Po1 Se3 (space group No. 229), +2.25% biaxial strain in (001), no Poisson relaxation | r2SCAN (remark: doubtful) | energy relative to the unstrained cell 11.56 meV/atom
Hf1 S6 Sn2 (space group No. 162) | rev-vdW-DF2 | energy of formation -0.85 eV per atom
Mg3WPd12 (space group P4/mmm), at 3 GPa | r2SCAN | density of states within about 0.4 eV of the Fermi level 0.671 states/eV per atom
Al2 Mg2 Mn1 S6 (space group No. 12) | TASK | net moment 0.45 μB per atom
La2 Mg1 O5 Pb1 (space group No. 71) | r2SCAN | energy of formation -2.88 eV per atom
Ba2N (space group R-3m) | rVV10 | density of states within about 0.2 eV of the Fermi level 0.635 states/eV per atom | mean Fermi velocity 2.779 10⁵ m/s
Ba1 P2 Ti1 (space group No. 63) | HSE06 (remark: doubtful: it includes the strain energy of another functional's geometry) | energy of formation -1.12 eV per atom
Cd3HgZn4Se8 (space group R3m), at 3 GPa | r2SCAN | volume 24.6 Å³ per atom
Co1 Pt2 W1 (space group No. 139), AFM stacking of FM (001) layers | r2SCAN | density of states within about 0.4 eV of the Fermi level 0.846 states/eV per atom | largest spin moment on one atom 1.458 μB
wurtzite ZnSe (space group P63mc), +1.5% uniaxial strain along [11-20] | HSE06 | mean transverse strain -0.432 %
Al1 Ga7 Se6 Te2 (space group No. 156), +2% [1-100] uniaxial strain | AK13 | hole mass (harmonic mean over directions) 0.627 m_e
La1 O6 Pb2 Ta1 (space group No. 148) | r2SCAN | theoretical smallest direct gap 3.253 eV